Computed values

Task: estimate the DFT-HSE06 result for V_O near the a-Al₂O₃/a-InGa₃Zn₂O₈ interface (3.1 Å into the amorphous Al2O3 from interface 2, at a site bonded to 3 Al) (remark: one site in one model; one charge is only metastable; a lower structure may be missing; this method missed its lab check; includes rebonding).
Answer: vertical transition level relative to the a-InGa₃Zn₂O₈ valence band maximum, q = +1 → +2 1.15 eV, E_rel (q: +1 → +2, after the vertical transition) 3.32 eV and configuration coordinate displacement ΔQ for the +2/+1 transition 14.1 amu^½ Å